Computed values

At the ωB97X-D3(BJ) level, gaseous MoO2(OMe)2⁺ (doublet, cation of: dimethoxodioxomolybdenum) shows a max Hirshfeld ρ_spin (one lone O on the central Mo) of 0.91 and a Hirshfeld spin population on each methoxy ligand of 0.